Calculated properties

| compound | system | functional | remark | result |
|---|---|---|---|---|
| dissociation of adsorbed HF into F* and H* on Mo(110) at a F precoverage of 7.1 nm⁻² | surface cell area 1.12 nm² | RPBE//rev-vdW-DF2 | the layer rearranges into a higher form than its reference, and a lower one may exist | E$_{a}$,rev (from separately adsorbed products) 1.54 eV |
| reaction Co(tmeda)Cl* → CoCl* + tmeda* on Co/Si-terminated CoSi(100) precovered with 15.4 Si per nm² | 1.56 nm² cell, tmeda: tetramethylethylenediamine | r2SCAN+rVV10//rev-vdW-DF2 | the same calculation in rev-vdW-DF2 missed its lab check on clean surfaces' barriers; the surface itself rearranges; the layer rearranges into a higher form than its reference, and a lower one may exist; an adsorbed state may be short-lived; the saddle has no imaginary mode on a rigid slab; the layer is metastable; a lower path, on which other bonds change too, may exist; DFT didn't follow the whole path; the saddle is mainly another motion than the bond's breaking; the slab's lower magnetic state isn't used | E$_{a}$,rev (from separately adsorbed products) 1.09 eV |
| dissociation of adsorbed CO$_{2}$ into adsorbed CO and O on O-precovered Ru(10$\bar{1}$5) (8.9 O atoms per nm²) | surface cell area 1.35 nm² | rev-vdW-DF2 | this method missed its lab check on clean surfaces' barriers; the layer rearranges into a higher form than its reference, and a lower one may exist; the barrier may be too high, as the path starts above the reactants' lowest state; the search may have missed a lower arrangement of the layer | E$_{a}$,rev (from separately adsorbed products) 0.77 eV |
| bond cleavage in SiH$_{4}$* to yield SiH$_{3}$* and H* on Rh(111) with an acetylacetonate adlayer of 1.9 ligands nm⁻² | 1.57 nm² cell, acac: acetylacetonate | rev-vdW-DF2 | this method missed its lab check on clean surfaces' barriers; an adsorbed state may be short-lived; the saddle is mainly another motion than the bond's breaking | E$_{a}$,rev (from separately adsorbed products) 2.00 eV |
| Si-precovered Ir(111) (16.5 × 10¹⁴ Si cm⁻²): H$_{2}$* → 2 H* | surface cell area 1.03 nm² | RPBE//rev-vdW-DF2 | the layer has a lower arrangement that the search missed; the layer is metastable | E$_{a}$,rev (from separately adsorbed products) 1.85 eV; TS energy vs. gas-phase reactant 0.77 eV |
| HCl* dissociation into Cl* and H* on F-precovered, Si-terminated tetragonal MoSi$_{2}$(112) (9.7 F/nm²) | surface cell area 1.24 nm² | rev-vdW-DF2 | this method missed its lab check on clean surfaces' barriers; the surface itself rearranges; the layer rearranges into a higher form than its reference, and a lower one may exist; may include a further rebuilding of the surface | E$_{a}$,rev (from separately adsorbed products) 1.11 eV |
| reaction CuCl* → Cu* + Cl* on Al-terminated θ-CuAl2(001) precovered with 15.7 Al per nm² | surface cell area 1.46 nm² | rev-vdW-DF2 | this method missed its lab check on clean surfaces' barriers; the surface itself rearranges; an adsorbed state may be short-lived | E$_{a}$,rev (from separately adsorbed products) 0.47 eV |
| H loss from SiH$_{2}$Cl$_{2}$* to form SiHCl$_{2}$* and H* on the Si-terminated (111) facet of C54-type TiSi$_{2}$ already bearing 8.8 Br adatoms per nm² | surface cell area 1.36 nm² | rev-vdW-DF2 | this method missed its lab check on clean surfaces' barriers; the surface itself rearranges; the layer rearranges into a higher form than its reference, and a lower one may exist; an adsorbed state may be short-lived; the layer has a lower arrangement that the search missed; counts from the reactant's rearranged layer; the top may be too high, as its layer is in a higher form than the reactant's; the search may have missed a lower arrangement of the layer; may include a further rebuilding of the surface; the layer is metastable | E$_{a}$,rev (from separately adsorbed products) 1.47 eV |
| C$_{2}$H$_{4}$(ad) → CH$_{2}$CH(ad) + H(ad) on Al/Sc-terminated Al$_{3}$Sc(111) precovered with 13.8 × 10¹⁴ N atoms/cm² | surface cell area 1.16 nm² | rev-vdW-DF2 | this method missed its lab check on clean surfaces' barriers; the surface itself rearranges; the layer rearranges into a higher form than its reference, and a lower one may exist; the layer rearranges into a lower form than its reference; the layer has a lower arrangement that the search missed; the barrier may be too high, as the path starts above the reactants' lowest state; counts from the reactant's rearranged layer; the top may be too high, as its layer is in a higher form than the reactant's; the layer is metastable | E$_{a}$,rev (from separately adsorbed products) 2.30 eV |